| formula | system | theory | remark | oxygen-17 quadrupolar coupling C_Q [MHz] |
|---|---|---|---|---|
| amorphous InGaZnO$_{4}$ generated with a cooling rate of 3 K/ps | O atom (bonded to 1 In and 2 Ga at 1.88 to 2.14 Å), defect-free, quenched sample 5 | LAK on r²SCAN geometries | such values missed their lab check; a learned potential made the glass | 3.18 |